Computed values

| Crystal | Space group | System | Method | Remark | Result |
|---|---|---|---|---|---|
| Sc₂Cu₃In₂ | R3̄m | - | r2SCAN+SOC | - | DOS near E_F (about ±0.2 eV) 0.612 states/eV per atom |
| Sc₂SiO₅ | I4₁/amd | - | PBEsol | - | static ε_r 15.0 |
| ordered HgS₀.₂₅Se₀.₂₅Te₀.₅ | R3̄m | at 1.5 GPa | rMGGAC | - | DOS near E_F (about ±0.2 eV) 0.449 states/eV per atom |
| OsPt₅ | Cmmm | - | HSE06 | - | V/N 14.9 Å³/atom |
| WAlS₄ | Cmmm | shear strain of +5.4% between the [100] and [001] directions | HSE06 | - | DOS near E_F (about ±0.2 eV) 0.442 states/eV per atom; E(ε) − E(0) 12.06 meV per atom; shear stress 3.760 GPa |
| ordered Cd₀.₅Zn₁.₅SiO₄ | R3̄m | - | PBEsol | - | E_form -1.90 eV per atom |
| HfThCl₈ | I4̄m2 | - | PBEsol | - | mean high-frequency relative permittivity 4.237; orientationally averaged refractive index in the long-wavelength limit 2.058; birefringence n_∥ − n_⊥ relative to the optic axis -0.138 |
| LuZrZn6 | P-6m2 | - | PBEsol | doubtful: the cell is unstable against strain in DFT | elastic stiffness c11 88.26 GPa; elastic stiffness c12 134.3 GPa; elastic stiffness c13 67.16 GPa; elastic stiffness c33 187.7 GPa; elastic stiffness c44 46.48 GPa |
| KBrCl2 | R-3m | - | PBEsol | - | static ε_r 6.0 |
| Y₂PtNi | P4/mmm | - | MACE-MPA-0 (machine-learned potential) | - | E_form -0.78 eV per atom |
| chalcopyrite CdGeAs₂ | I4̄2d | - | r2SCAN | - | V/N 25.3 Å³/atom |
| Rb₂CaCl₂I₂ | I4/mmm | at 6 GPa | r2SCAN | without LO-TO splitting | ω_max(Γ) 404 cm⁻¹ |